Simulation summary

crystal & space group & case & functional & remark & substitution energy [eV] \\
\hline
Ca2Pd6Ga & C2/m & In substituting for Pd (11-fold site), 1 in 24 & vdW-DF3-opt1 & doubtful: it includes the strain energy of another functional's geometry & -0.25 \\
tetragonal Ga1 Ru5 Ti4 & P4/mmm & Si substitutional on Ga (Si$_{Ga}$), 1 in 4 & PET-MAD-S 1.6 (machine-learned potential) & - & -0.40 \\
La3YPt8 & Cm & Ag substituting for Pt (site 1 of 4), 1 in 24 & DFT-r2SCAN & - & 1.60 \\
rhombohedral Pd1 Te1 & R$\bar{3}$m & Se substitutional on Te (Se$_{Te}$), 1 in 14 & r2SCAN+rVV10 & - & 0.14 \\